Calculated properties

Within hybrid DFT (HSE06), aluminum-site chromium in wurtzite aluminum nitride (charge -1, spin 2, about C3v symmetry, nucleus: Al with 4 N at 1.88 to 1.90 Å, 5.36 Å from the atom with the most spin, mean of 6 alike) is found to have a ²⁷Al C_Q of 1.95 MHz, an asymmetry of the EFG tensor of 0.48 and a net spin within the atom's Voronoi cell of 0.000 electrons.